- trigonal Al2GaIn3P6 in P3m1: PBEsol+D3(BJ) (remark: doubtful: it includes the strain energy of another functional's geometry) ΔE_f -0.27 eV atom⁻¹
- trigonal GaAuO2 in P3m1: r2SCAN meta-GGA (remark: doubtful: it includes the strain energy of another functional's geometry) ΔE_f -0.81 eV atom⁻¹
- hexagonal thallium gallium sulfide in P-6m2: PBE+D3(BJ) ΔE_f -0.41 eV atom⁻¹
- rock-salt indium monoselenide in Fm-3m: DFT-LDA ΔE_f -0.47 eV atom⁻¹; vs experimental value: InSe (phase not stated): formation enthalpy -118 kJ/mol (powder, 298.15 K, uncertainty 13 kJ/mol, auxiliary data not documented, oxygen combustion calorimetry)
- orthorhombic silver zinc tin sulfide in Pmn21: DFT-LDA (remark: doubtful: it includes the strain energy of another functional's geometry) ΔE_f -0.40 eV atom⁻¹
- SnHfS2Se2, freestanding sheet: MACE-MPA-0 (machine-learned potential) ΔE_f -0.89 eV atom⁻¹
- PbCdSnH2 in P3m1: GGA-PBE (remark: doubtful: it includes the strain energy of another functional's geometry) ΔE_f 0.30 eV atom⁻¹
- Sc2AlIn3N6 in P2/m: r2SCAN meta-GGA ΔE_f -0.86 eV atom⁻¹
- Mg2LiNi3In2 in P-4m2: MACE-MPA-0 (machine-learned potential) ΔE_f -0.22 eV atom⁻¹
- CuPt-ordered In0.5Ga0.5Sb: PET-OMAD-S (machine-learned potential) ΔE_f -0.08 eV atom⁻¹
- EuSr2I6 in C2/c: PBE+U ΔE_f -1.92 eV atom⁻¹
- rhombohedral ordered In0.6Ga0.4As0.4Sb0.6 in R3m: GGA-PBE ΔE_f -0.12 eV atom⁻¹
- rhombohedral LiKBr3 in R-3c: PET-OMat-S (machine-learned potential) ΔE_f -1.31 eV atom⁻¹
- monoclinic ordered Zr0.75Hf0.25O2 in C2/c: GGA-PBEsol ΔE_f -3.57 eV atom⁻¹
- hexagonal MoSnS4 in P-6m2: PET-MAD-S 1.6 (machine-learned potential) (remark: doubtful: it includes the strain energy of another functional's geometry) ΔE_f -0.50 eV atom⁻¹
- GeSi5C5Sn in P3m1: PET-OMat-S (machine-learned potential) (remark: doubtful: it includes the strain energy of another functional's geometry) ΔE_f -0.08 eV atom⁻¹
- TiPb2TaO6 in Fm-3m: rSCAN (remark: doubtful: it includes the strain energy of another functional's geometry) ΔE_f -2.46 eV atom⁻¹
- rhombohedral In2PCl in R3m: PET-OMAD-S+D3(BJ) (machine-learned potential) ΔE_f -0.20 eV atom⁻¹
- tetragonal PtFe4 in I4/mmm: GGA-PBEsol ΔE_f -0.03 eV atom⁻¹
- tetragonal ordered In0.25Ga0.75N in P-4m2: PET-MAD-S 1.6 (machine-learned potential) ΔE_f -0.50 eV atom⁻¹
- rhombohedral ordered In0.5GaAl0.5O3 in R3: AM05 (remark: doubtful: it includes the strain energy of another functional's geometry) ΔE_f -2.06 eV atom⁻¹
- PtPdNi2Ge4 in Pm: GGA-PBE ΔE_f -0.36 eV atom⁻¹
- orthorhombic MoNbO5 in Amm2: LAK (remark: doubtful: it includes the strain energy of another functional's geometry) ΔE_f -2.57 eV atom⁻¹
- cubic ordered Zn0.75Cd0.25F2 in Pm-3m: PET-MAD-S 1.6 (machine-learned potential) ΔE_f -2.47 eV atom⁻¹